crystal  case  functional  remark  result
amorphous SiO2 with 4.1 OH per 100 Å² of surface  reaction O-H* + Ru(dmbd)(CO)3 → O-Ru(CO)3(dmbd·H)* (Ru(dmbd)(CO)3 = tricarbonyl(2,3-dimethylbutadiene)ruthenium) at a full inhibitor layer of bis(dimethylamino)dimethylsilane (bound by SiMe2(NMe2)2 + H* → SiC4H12N* + C2H7N; 2.1 per nm²), less one molecule per cell,, 1.45 nm² periodic slab model  rev-vdW-DF2//r2SCAN+rVV10  not checked against measurements; one patch of a glass that a learned potential made; the reference layer relaxed to a lower form; the slab has a lower form  ΔE‡ relative to the separated reactants 1.64 eV; ETS − EIS, with the adsorbed state as initial state (IS) 2.19 eV; reaction energy from the separated reactants to the adsorbed products -0.08 eV
CCHCHCHCC on Al/Sc-terminated Al3Sc(111)  -  rev-vdW-DF2  this method missed its lab check  reaction energy of formation from gaseous CH4 and gaseous H2 7.89 eV
gaseous Ru(iPr-fmd)3  iPr-fmd: N,N'-diisopropylformamidinato  PBE0-D3(BJ)  -  electric dipole moment 0.52 D; highest occupied molecular orbital (HOMO) energy -4.91 eV; calculated HOMO–LUMO gap 3.26 eV; zero-point vibrational energy 1710.0 kJ/mol; S°(298 K) 879 J/(mol K); harmonic ν̃ of the most intense IR band 1638 cm^-1
Ru(Me-amd)(CO) adsorbed on Ru(10-11)  Me-amd: N,N'-dimethylacetamidinate  rev-vdW-DF2  close to its periodic image, so may depend on the cell's size  minimum Ru-Ru bond length between adsorbate and surface 2.49 Å; minimum adsorbate–surface N–Ru distance 2.04 Å; minimum adsorbate–surface C–Ru distance 2.16 Å; minimum adsorbate–surface O–Ru distance 2.27 Å; internal Ru-N bond length of the adsorbate 2.08 Å; maximum C-N bond length within the adsorbate 1.49 Å
atomic H adsorbed on Al/Ni-terminated NiAl(110) precovered with 4.3 CN per nm²  0.94 nm² cell  rev-vdW-DF2  the search may have missed a lower arrangement of the layer  minimum adsorbate–surface H–Ni distance 1.69 Å; minimum adsorbate–surface H–Al distance 1.94 Å
β-Si3N4(0001) slab with coverages of 6.0 nm⁻² for Si-H and 6.0 nm⁻² for NH  (dimethylamino)trimethylsilane adsorbed, 1.50 nm² periodic slab model  ωB97M-V//r2SCAN+rVV10  not checked against measurements  adsorption energy for molecular (undissociated) adsorption, negative if favourable -0.66 eV
the gas-phase reaction AgCl(C2Me2) → AgCl + butyne  C2Me2: 2-butyne, butyne: 2-butyne  a collision-limit estimate on ωB97M-V//PBE0-D3(BJ)  not checked against measurements  upper-bound log10 k(p→∞) at 200 °C, with k in s⁻¹ 5.2; upper-bound log10 k(p→∞) at 300 °C, with k in s⁻¹ 7.3; upper-bound log10 k(p→∞) at 400 °C, with k in s⁻¹ 8.7
gas-phase dissociation SiH3(OMe) → SiH2(OMe) + H  -  B2GP-PLYP-D3(BJ)//ωB97X-D3(BJ)  not checked against measurements  bond dissociation energy (BDE) at 0 K 3.84 eV
an isolated pair of neutral Ne and P atoms  lowest electronic state found, relative to the separate atoms  scalar-relativistic PBE0  not checked against measurements  interaction energy ΔE_int at 0.35 Å 996.2 eV; interaction energy ΔE_int at 0.4 Å 718.4 eV; interaction energy ΔE_int at 0.45 Å 539.3 eV; interaction energy ΔE_int at 0.5 Å 419.9 eV; interaction energy ΔE_int at 0.6 Å 260.3 eV; interaction energy ΔE_int at 0.7 Å 149.5 eV
a 4-atom Mo cluster on monolayer 1T-HfS2  lowest form found, unreacted with the surface  DFT (PBEsol)  the same calculation in r2SCAN+rVV10 missed its lab check; rests on an intact structure that is metastable against reacting with the surface  cluster binding energy per atom vs. separated adatoms on the surface (positive = bound) 0.33 eV; E_(N−1) + E1 − EN (adsorbed clusters and isolated adatom) 1.53 eV; E_form per atom (vs. bulk metal) 2.16 eV; binding energy per atom relative to free atoms (positive = bound) 4.96 eV; binding energy relative to separate adsorbed clusters of 2 and 2 atoms (positive if bound) 3.14 eV
Pb/1H-MoSe2 monolayer with one upper-face Se monovacancy (one Pb atom, no substrate)  landing site when arriving from above  r2SCAN+rVV10  this method missed its lab check  out-of-plane position relative to the sheet center plane 2.40 Å
gas-phase dissociative electron attachment e⁻ + HfCp2(NH2)2 → HfCp(NH2)2 + Cp⁻  -  ωB97M-V//ωB97X-D3(BJ)  not checked against measurements  thermochemical reaction threshold ΔE(0 K) 2.25 eV